B2GP-PLYP-D3(BJ)//ωB97X-D3(BJ) gives the gas-phase ion-pair formation e⁻ + Cu(nacnac)(CO) → Cu(CO)⁻ (as loosely held pieces) + nacnac⁺ (rearranged) + e⁻ (nacnac: N,N'-dimethyl-2,4-pentanediiminato) (remark: not checked against measurements; a ground state's spin is unsure) a thermochemical threshold energy at 0 K of 8.53 eV.
PBE0-D3(BJ)//ωB97X-D3(BJ) gives the gas-phase dissociative electron attachment e⁻ + [CuH]2 → CuH⁻ + CuH (remark: not checked against measurements) a thermochemical threshold energy at 0 K of 0.79 eV.